tetragonal SnCdO2 [P4mm]
functional: HSE06@PBE
calculated band gap: 1.01 eV

cubic TiGe [F-43m], in the SnGe lattice
functional: WC
calculated band gap: 0.32 eV

trigonal Ga2S2Se [P-3m1]
functional: LDA
calculated band gap: 0.00 eV

zinc-blende ZnS [F-43m]
functional: PBE
calculated band gap: 2.22 eV
observed: band gap 3.7 eV (sphalerite, 0 K)

Sc2Se2Te, sheet, in the Ga2Se2Te lattice
functional: PBE
calculated band gap: 0.50 eV

monoclinic CoPt2NiGe4 [Pm], +0.8% uniaxial deformation along [100]
functional: r²SCAN
calculated band gap: 0.00 eV

tetragonal Pt2Cu [I4/mmm]
functional: PBE
calculated band gap: 0.00 eV

Tl3NbSe4 [I-43m], +2% biaxial strain in the (110) plane, other dimensions held
functional: PW91
calculated band gap: 2.12 eV